DFT results

Calculations on Ir3PtGe4 [#6] with r2SCAN yield a real part of the dielectric function at 633 nm of 11 and a dielectric loss factor ε″ at 633 nm wavelength of 17.
Calculations on RbCaZnF6 [#74] with HSE06 yield a computed VBM–CBM gap of 1.8 eV.
With r2SCAN+rVV10, we obtain for BiMgInBr6 [#163] a mean net atomic charge of Bi from Bader analysis of 1.53 e, a mean net atomic charge of Mg from Bader analysis of 1.71 e, a mean net atomic charge of In from Bader analysis of 0.78 e and a mean net atomic charge of Br from Bader analysis of -0.67 e.
With r2SCAN, we obtain for BaSr2Mg2 [#127] a real part of the dielectric function at 633 nm of -5.7 and a dielectric loss factor ε″ at 633 nm wavelength of 9.6.
Calculations on MgIn6Sn [#123] with r2SCAN yield an unscreened Drude ħω_p of 8.51 eV, a minimum unscreened ħω_p over polarizations of 8.45 eV, a lowest plasmon energy ħω_pl of 11.44 eV, a localized surface plasmon resonance quality factor −ε1/ε2 at 633 nm of 2.4, a total solar absorptance of an opaque surface of 10 % and a T_lum (film thickness 10 nm) of 13 %.
With r2SCAN+rVV10, we obtain for C6H9AsO6 [#161] an average electron effective mass of 14.00 m₀.
With r2SCAN, we obtain for Pt4BiP [#12] a DOS(EF) of 0.36 per eV per atom.
Calculations on BaMg3In2 [#12] with r2SCAN yield an EFG Vzz (Ba) of 2.10 ×10²¹ V/m², a (Vxx − Vyy)/Vzz at the Ba site of 0.86, a modulus of the barium nuclear quadrupole coupling e²Qq/h of 12.0 MHz and a maximum barium nuclear quadrupole resonance (NQR) frequency of 6.69 MHz.
Calculations on Sr6Sb2N [#14] with r2SCAN+rVV10 yield a V/N of 32 Å3/atom.
Calculations on Cs2Al(NO3)5 [#152] with r2SCAN yield an average Bader volume per Cs atom of 36.0 Å³, an average Bader volume per Al atom of 3.3 Å³, an average Bader volume per N atom of 6.0 Å³ and an average Bader volume per O atom of 15.8 Å³.
Calculations on V2O5 [#14] with r2SCAN+rVV10 yield an electron mass parallel to the b-axis of 0.74 m₀, an electron effective mass m* along a direction tilted 20° from the reciprocal axis a* of 0.87 m₀ and an effective electron mass at 20° to the c direction of 3.6 m₀.
With r2SCAN+rVV10, we obtain for KBr7 [#63] an a-axis hole mass mh,a of 0.69 m₀ and a m*h,b of 0.72 m₀.
Calculations on Ba2Cu2IrO6 [#12] with r2SCAN+U yield an electron occupation of the 5p subshell per barium atom of 5.9, a DOS-weighted average of E − E_VBM over occupied Ba 5p states of -12.17 eV, an electron occupation of the 3d subshell per copper atom of 9.6, a DOS-weighted average of E − E_VBM over occupied Cu 3d states of -2.68 eV, an electron occupation of the 5d subshell per iridium atom of 6.2 and a DOS-weighted average of E − E_VBM over occupied Ir 5d states of -4.90 eV.
Calculations on Pt5Al3 [#55] with r2SCAN yield a bulk resistivity times mean free path along the axis where the product is largest of 26.3 ×10⁻¹⁶ Ω m².
Calculations on La2ScRh4Si3 [#115] with r2SCAN yield a bulk resistivity times mean free path along the axis where the product is largest of 26.1 ×10⁻¹⁶ Ω m².
With r2SCAN, we obtain for Sc5Ru3 [#123] an imaginary dielectric function ε2 (interband only) at 0.5 eV of 25, an imaginary dielectric function ε2 (interband only) at 0.75 eV of 40, an imaginary dielectric function ε2 (interband only) at 1 eV of 35, an imaginary dielectric function ε2 (interband only) at 1.25 eV of 29, an imaginary dielectric function ε2 (interband only) at 1.5 eV of 24 and an imaginary dielectric function ε2 (interband only) at 2 eV of 16.
With r2SCAN, we obtain for KRh2O4 [#6] a V/N of 14 Å3/atom.
With r2SCAN, we obtain for NbCoP2 [#62] a DOS(EF) of 0.47 per eV per atom.
With r2SCAN+rVV10, we obtain for Cs2OsO5 [Fmm2] an EFG Vzz (Cs) of -3.99 ×10²¹ V/m², a (Vxx − Vyy)/Vzz at the Cs site of 0.01, a modulus of the cesium nuclear quadrupole coupling e²Qq/h of 0.331 MHz and a maximum cesium nuclear quadrupole resonance (NQR) frequency of 0.071 MHz.
Calculations on Ti5CrFe4 [#123] with r2SCAN yield a V/N of 13 Å3/atom.
Calculations on Ca5Zn3 [P4/mmm] with r2SCAN yield a shear modulus μ of 19.2 GPa, an elastic modulus (E) of 46.9 GPa, a Poisson's ratio ν of 0.22, a ρ of 2.86 g/cm^3, a bulk modulus B of 28.0 GPa and an A^U of 0.16.
Calculations on spinel CuZr2S4 with r2SCAN yield an absorption cross section per particle volume (C_abs/V) for a small sphere immersed in water, 400 to 700 nm of 17 μm²/μm³ and an absorption cross section per particle volume (C_abs/V) for a small sphere immersed in water, 700 to 1350 nm of 6.6 μm²/μm³.
Calculations on Sr6AgAu5 [#65] with r2SCAN yield an average Bader volume per Sr atom of 19.8 Å³, an average Bader volume per Ag atom of 33.6 Å³ and an average Bader volume per Au atom of 36.4 Å³.
With r2SCAN, we obtain for LaRhAsN [#129] a ħω_p of 2.21 eV, a root mean square (RMS) electron velocity on the Fermi surface of 2.93 ×10⁵ m/s, a figure of merit ρ0λ of 32.2 ×10⁻¹⁶ Ω m², a ħω_p,min of 1.91 eV, a maximum plasma frequency of 2.71 eV and a resistivity × MFP along the best axis of 21.3 ×10⁻¹⁶ Ω m².